Calculated properties

r2SCAN meta-GGA run on InGaZnO4 with an amorphous structure, Zn atom (bonded to 4 O; 3.66 Å from the defect) at an O vacancy holding one H (charge +1; as H on metal; the missing O was bonded to 3 In and 1 Ga; nearest metals In at 2.2 Å, Ga at 2.3 Å, In at 2.3 Å, In at 2.7 Å and Ga at 3.6 Å) (remark: not checked against measurements; a learned potential made the glass; without the cell's charged background, about 0.2 eV higher per unit of positive charge; with the core hole its sign may differ) finished: initial-state Zn 1s binding-energy shift (relative to its element's mean in the defect-free film) = 0.33 eV, initial-state Zn 1s binding-energy shift (relative to the same atom without the defect) = 0.11 eV
r2SCAN meta-GGA run on amorphous oxide with a metal composition of In:Ga:Zn = 2:2:1, Zn atom (neighbours O at 1.95, 1.98, 2.02 and 2.10 Å; nearest metal Ga at 2.97 Å; 3.84 Å from the defect) at interstitial H (charge +1; as a hydroxyl; nearest metals Ga at 2.4 Å, In at 2.5 Å, Ga at 2.5 Å, Zn at 2.6 Å and Ga at 2.9 Å) (remark: not checked against measurements; a learned potential made the glass; without the cell's charged background, about 0.2 eV higher per unit of positive charge; with the core hole its sign may differ) finished: initial-state Zn 1s binding-energy shift (relative to its element's mean in the defect-free film) = 0.65 eV, initial-state Zn 1s binding-energy shift (relative to the same atom without the defect) = 0.72 eV